Simulation summary

tetragonal MoAlSb [I4mm]
functional: LDA
N(E) within ~0.4 eV of EF: 0.185 states/eV per atom

Au3Cu2 [C2/m]
functional: HSE
N(E) within ~0.4 eV of EF: 0.222 states/eV per atom